First-principles data

Compound & System & Functional & Remark & Result \\
\hline
reconstructed hydroxylated (0001) surface of hexagonal La$_2$O$_3$, carrying OH groups, following adsorption of 0.8 HCl per nm² & removal of one surface atom as H2O(g), 1.20 nm² slab cell & rev-vdW-DF2//r²SCAN+rVV10 & not checked against measurements; an upper bound & removal energy (at the easiest site found, with any ligands taken from the surface) 1.39 eV \\
Ru(0001) with 1 ML of H in fcc sites & Br atom (bonded to Ru of the surface) of reacted Br2 (split into 2 × Br (on Ru)), areal coverage of 0.99 per square nanometer & r²SCAN on r²SCAN+rVV10 geometries & other products may be lower & Bader charge of Br (ground state) -0.41 e; Bader charge of Br (with the core hole, counting its charge) 0.04 e; adsorbate's gain of Bader electrons with the core hole (which overstates the charge transfer) 0.61 \\
dangling bond of Si3≡Si• type near the Si(001)/Si$_2$N$_2$O interface & 1.0 Å into the Si from interface 2, total charge 0, reaction: Si-H + H2O → Si-OH + H2 & r²SCAN+rVV10 & one path at one site in one model; the bonds that change differ from those named; not checked against measurements & energy of the initial state relative to the neutral passivated site alone and H2O in the gas 0.09 eV; energy of the transition state relative to the neutral passivated site alone and H2O in the gas 1.36 eV; energy of the final state relative to the neutral passivated site alone and H2O in the gas 0.15 eV \\
clean Si(001)-(2×1) with one Ga atom in the nearest equivalent top-layer site not bonded to the reaction site & reaction AsH3(g) → AsH2* + H* (dissociative adsorption) at the two atoms of one dimer (bare Si and bare Si), in-plane supercell area 2.36 nm² & transition-state theory on HSE06-D3(BJ)//r²SCAN+rVV10 & r2SCAN+rVV10 missed its lab check on barriers & log10 of the rate of crossing the barrier in s⁻¹ (from the gas at 1 Torr, per free site, 800 °C) 4.5; log10 of the rate of crossing the barrier in s⁻¹ (from the gas at 1 Torr, per free site, 1000 °C) 4.3; log10 of the rate constant of crossing the barrier in s⁻¹ (from the adsorbed state, 400 °C) 8.6; log10 of the rate constant of crossing the barrier in s⁻¹ (from the adsorbed state, 600 °C) 9.5; log10 of the rate constant of crossing the barrier in s⁻¹ (from the adsorbed state, 800 °C) 10.1; log10 of the rate constant of crossing the barrier in s⁻¹ (from the adsorbed state, 1000 °C) 10.5 \\